With rev-vdW-DF2, we obtain for the dissociation of adsorbed WOCl into adsorbed WO and Cl on W(110) a W-Cl separation at the saddle point for the dissociating bond of 3.41 Å, a TS imaginary mode frequency with a frozen slab (absolute value) of 3 cm⁻¹, a net adsorbate charge at the transition state from Bader analysis of -1.09 e and a zero-point energy correction to the forward activation energy of -0.01 eV.